Computed values

Compound  Space group  Method  Computed energy band gap [eV]
HgF2·H2O  Pnma  an optimally tuned hybrid with spin-orbit coupling  5.5
Zn$_8$Mg$_3$TlTe$_{12}$  P1, #1  HSEsol  0.9